Calculated properties

| formula | space group | system | theory | remark | result |
|---|---|---|---|---|---|
| D03 Cu3Al | - | substitutional Sc impurity at the Al site (Sc_Al), 1 of 8 replaced | MS-PBEl | doubtful: it includes the strain energy of another functional's geometry | energy of substitution 0.54 eV |
| rhombohedral GaAl5N5P | R3, rhombohedral | substitutional B impurity at the Al site (B_Al) (site 1 of 3), 1 of 10 replaced | rMS-RPBEl | - | calculated largest gap near EF 2.490 eV; calculated energy gap between occupied and unoccupied states 2.490 eV |
| MgSnCoF6 | P312 | (11-20) surface, 10.6 Å film | DFT-PBEsol | - | IP 5.14 eV |
| cubic InNiGe (110) | F-43m, cubic | 6.3 Å thin film | DFT-r2SCAN | - | work function φ 4.49 eV |